Computed values

Na$_2$ZnBr$_4$ [Pnma, no. 62] / r2SCAN+rVV10 / upper limit of the phonon spectrum 249 1/cm / ω$_{LO}$,max at Γ 249 1/cm / arithmetic mean of the phonon frequencies 119 1/cm / first-moment Debye temperature 228 K / largest gap in the vibrational density of states (VDOS) 23 1/cm / ZPE 22.1 meV atom⁻¹
NiFeTa$_4$O$_{12}$ [Cmmm, no. 65] / r2SCAN+U / upper limit of the phonon spectrum 888 1/cm / arithmetic mean of the phonon frequencies 363 1/cm / first-moment Debye temperature 696 K / largest gap in the vibrational density of states (VDOS) 0 1/cm / ZPE 67.4 meV atom⁻¹ / isochoric specific heat capacity (298 K) 0.331 J/g·K
K$_4$Cu$_3$Br$_{10}$ [I4/mmm, no. 139] / r2SCAN+rVV10 (remark: has imaginary modes; may be too low, without LO-TO splitting) / upper limit of the phonon spectrum 193 1/cm
Ba2Zn2P3 [C2/m] / r2SCAN+rVV10 (remark: may be too low, without LO-TO splitting) / upper limit of the phonon spectrum 407 1/cm
BaCaZnSb$_2$ [Cmc2$_1$, no. 36] / r2SCAN+rVV10 / upper limit of the phonon spectrum 233 1/cm / ω$_{LO}$,max at Γ 233 1/cm / arithmetic mean of the phonon frequencies 115 1/cm / first-moment Debye temperature 221 K / largest gap in the vibrational density of states (VDOS) 0 1/cm / ZPE 21.5 meV atom⁻¹
BaC4O4 [I4/mcm] / r2SCAN meta-GGA / upper limit of the phonon spectrum 1821 1/cm / arithmetic mean of the phonon frequencies 622 1/cm / first-moment Debye temperature 1193 K / largest gap in the vibrational density of states (VDOS) 370 1/cm / ZPE 115.6 meV atom⁻¹ / isochoric specific heat capacity (298 K) 0.527 J/g·K
La2MnAgAs2O2 [P-4m2] / r2SCAN meta-GGA / upper limit of the phonon spectrum 503 1/cm / arithmetic mean of the phonon frequencies 187 1/cm / first-moment Debye temperature 358 K / largest gap in the vibrational density of states (VDOS) 40 1/cm / ZPE 34.7 meV atom⁻¹ / isochoric specific heat capacity (298 K) 0.294 J/g·K
K$_4$La$_3$NpSe$_8$ [R$\bar{3}$m, no. 166] / r2SCAN+rVV10 / upper limit of the phonon spectrum 198 1/cm / ω$_{LO}$,max at Γ 198 1/cm / arithmetic mean of the phonon frequencies 117 1/cm / first-moment Debye temperature 224 K / largest gap in the vibrational density of states (VDOS) 0 1/cm / ZPE 21.7 meV atom⁻¹
GdCo$_3$B$_2$ [P6/mmm, no. 191] / r2SCAN meta-GGA / upper limit of the phonon spectrum 633 1/cm / arithmetic mean of the phonon frequencies 305 1/cm / first-moment Debye temperature 584 K / largest gap in the vibrational density of states (VDOS) 57 1/cm / ZPE 56.6 meV atom⁻¹ / isochoric specific heat capacity (298 K) 0.344 J/g·K
HfSeS [P21/m] / r2SCAN+rVV10 / upper limit of the phonon spectrum 320 1/cm / ω$_{LO}$,max at Γ 319 1/cm / arithmetic mean of the phonon frequencies 177 1/cm / first-moment Debye temperature 340 K / largest gap in the vibrational density of states (VDOS) 0 1/cm / ZPE 33.0 meV atom⁻¹
Rb$_3$KTl$_2$Cl$_6$ [C2/m, no. 12] / r2SCAN+rVV10 / upper limit of the phonon spectrum 186 1/cm / ω$_{LO}$,max at Γ 186 1/cm / arithmetic mean of the phonon frequencies 93 1/cm / first-moment Debye temperature 179 K / largest gap in the vibrational density of states (VDOS) 0 1/cm / ZPE 17.3 meV atom⁻¹
Hf2Ni [I4/mcm] / r2SCAN meta-GGA / upper limit of the phonon spectrum 218 1/cm / arithmetic mean of the phonon frequencies 125 1/cm / first-moment Debye temperature 241 K / largest gap in the vibrational density of states (VDOS) 0 1/cm / ZPE 23.3 meV atom⁻¹ / isochoric specific heat capacity (298 K) 0.174 J/g·K
NaBeAs [P6$_3$/mmc, no. 194] / r2SCAN meta-GGA / upper limit of the phonon spectrum 621 1/cm / ω$_{LO}$,max at Γ 621 1/cm / arithmetic mean of the phonon frequencies 262 1/cm / first-moment Debye temperature 503 K / largest gap in the vibrational density of states (VDOS) 163 1/cm / ZPE 48.8 meV atom⁻¹
Ca$_2$GaSbSe$_5$ [Cmc2$_1$, no. 36] / r2SCAN+rVV10 / upper limit of the phonon spectrum 295 1/cm / ω$_{LO}$,max at Γ 295 1/cm / arithmetic mean of the phonon frequencies 134 1/cm / first-moment Debye temperature 258 K / largest gap in the vibrational density of states (VDOS) 16 1/cm / ZPE 25.0 meV atom⁻¹
CoMnAlO$_4$ [P4$_1$22, no. 91] / r2SCAN+U / upper limit of the phonon spectrum 733 1/cm / ω$_{LO}$,max at Γ 716 1/cm / arithmetic mean of the phonon frequencies 402 1/cm / first-moment Debye temperature 772 K / largest gap in the vibrational density of states (VDOS) 0 1/cm / ZPE 74.8 meV atom⁻¹
neodymium oxychloride [P4/nmm, no. 129] / r2SCAN meta-GGA / upper limit of the phonon spectrum 567 1/cm / ω$_{LO}$,max at Γ 551 1/cm / arithmetic mean of the phonon frequencies 239 1/cm / first-moment Debye temperature 459 K / largest gap in the vibrational density of states (VDOS) 89 1/cm / ZPE 44.5 meV atom⁻¹